Q: What does r2SCAN give for BaCaBiBr (space group R$\bar{3}$m)?
A: The lattice parameter along the a axis is 5.304 angstrom and the c is 39.28 angstrom.

Q: What does optPBE-vdW give for CrPd5Au6 (space group Immm) (remark: not the ground state)?
A: The magnetic moment is 0.34 μ_B/atom.

Task: estimate the PBEsol result for LaRhAl$_4$Si$_2$ (space group P4/mmm).
Answer: electronic density of states near the Fermi level (within about 0.4 eV) 0.321 states/eV per atom

Q: What does r2SCAN+D3(BJ) give for PtSe3TeV (space group Pm)?
A: The magnetic moment is 0.17 μ_B/atom.

Task: estimate the r2SCAN result for a neutral Pt vacancy ($\mathrm{V_{Pt}}$) in Sc$_4$Pt$_2$AuAg (space group R$\bar{3}$m) (32-atom cell, from the pure elements).
Answer: formation energy E$_f$ 3.14 eV

Task: estimate the r2SCAN result for the neutral C interstitial ($\mathrm{C_{i}}$) in PtCu$_3$Zn$_4$ (space group Pmma) (32-atom cell).
Answer: maximum host-atom displacement Δr$_{max}$ 0.327 angstrom

Q: What does HSE06 give for Fe$_3$PtN (space group R$\bar{3}$m)?
A: The maximum site-projected spin moment is 2.964 μB.

Q: What does PBEsol give for the (010) surface of GeSi3C3Sn (space group Amm2) (10.3 Å film) (remark: doubtful)?
A: The electronic density of states near the Fermi level (within about 0.2 eV) is 0.274 states/eV per atom.